Q: What does r²SCAN give for a neutral native gallium interstitial in In6GaSb7 (P1) (28 atoms/cell)?
A: The maximum displacement of a host atom from its unrelaxed position is 2.579 Å.

Task: estimate the r²SCAN+SOC result for a WTi3C4(100) slab (I4/mmm) (slab thickness = 8.6 Å).
Answer: density of states within about 0.2 eV of the Fermi energy 0.232 states/eV per atom

Task: estimate the SevenNet-0 (machine-learned potential) result for chlorine substituting for selenium in Cu2PdGeSe4 (I-42m) (site fraction 1/16).
Answer: substitution energy -0.3 eV

Task: estimate the GGA-PBEsol result for Pt6NiZn2 (Fmmm).
Answer: formation enthalpy -0.3 eV atom⁻¹

Q: What does GGA-PBEsol give for a NbRu5Al4(110) slab (P4/mmm) (slab thickness = 8.6 Å)?
A: The surface energy per unit area is 2.5 J/m².

Q: What does r²SCAN give for a WPt5Zn4(110) slab (P4/mmm) (slab thickness = 5.9 Å)?
A: The electron work function is 4.8 eV.

Task: estimate the HSEsol result for La4YCu5 (P4/mmm).
Answer: density of states within about 0.2 eV of the Fermi energy 0.658 states/eV per atom

Task: estimate the BEEF-vdW result for a ThCr2Si2-type TbFe2Ge2(100) slab (I4/mmm) (slab thickness = 7.9 Å).
Answer: electron work function 4.3 eV

Task: estimate the WC result for a CoPt3(110) slab (P4/mmm) (slab thickness = 7.7 Å).
Answer: spin polarization P close to the Fermi level -29.12 % and maximum atom-resolved spin moment 2.070 μB

Q: What does GGA-PBEsol give for a neutral native gallium interstitial in Ba2GaSi3 (Fmmm) (pure-element reservoirs, 24-atom supercell)?
A: The E_form is 3.4 eV.

Q: What does LDA give for a Zr2Te(100) slab (C2/m) (slab thickness = 7.6 Å)?
A: The density of states within about 0.2 eV of the Fermi energy is 1.197 states/eV per atom.

Task: estimate the r²SCAN result for a two-dimensional (2D) nanosheet of NbW4S5Se5 (remark: doubtful).
Answer: electron work function 5.7 eV